{"compound": "AgAuBr₂CuI₂", "space_group": "Ama2", "method": "DFT-PBEsol", "formation energy from the elements [eV per atom]": -0.27}
{"compound": "C₄H₆Te₄", "space_group": "P2₁/c", "method": "rVV10", "formation energy from the elements [eV per atom]": 0.19}
{"compound": "Lu2Rh5B4", "space_group": "Fmmm", "method": "DFT (r2SCAN)", "formation energy from the elements [eV per atom]": -0.76}
{"compound": "AsCdSbSi", "space_group": "I2₁2₁2₁", "method": "hybrid DFT (HSE06)", "remark": "doubtful: it includes the strain energy of another functional's geometry", "formation energy from the elements [eV per atom]": -0.07}
{"compound": "Co₄FeZr", "space_group": "F4̄3m", "method": "LAK", "remark": "doubtful: it includes the strain energy of another functional's geometry", "formation energy from the elements [eV per atom]": -0.11}
{"compound": "Ag₆Co", "space_group": "R3̄m", "method": "MACE-MPA-0 (machine-learned potential)", "formation energy from the elements [eV per atom]": 0.16}
{"compound": "Ca3HfZrO7", "space_group": "I4mm", "method": "WC", "remark": "doubtful: it includes the strain energy of another functional's geometry", "formation energy from the elements [eV per atom]": -3.34}
{"compound": "Cu₅Rh", "space_group": "P4/mmm", "method": "RPA@r2SCAN", "formation energy from the elements [eV per atom]": 0.02}
{"compound": "Al₂Cr₅Ti", "space_group": "P4̄m2", "method": "PET-OMat-S (machine-learned potential)", "formation energy from the elements [eV per atom]": -0.04}
{"compound": "CN₃Ti₅W₃", "space_group": "Imm2", "method": "SevenNet-l3i5 (machine-learned potential)", "formation energy from the elements [eV per atom]": -0.76}
{"compound": "Co₆NbV", "space_group": "P6̄m2", "method": "DFT-PBEsol", "formation energy from the elements [eV per atom]": -0.20}
{"compound": "zirconium digermanide (ZrGe₂)", "space_group": "P4/nmm", "method": "DFT (LDA)", "remark": "doubtful: it includes the strain energy of another functional's geometry", "formation energy from the elements [eV per atom]": -0.43}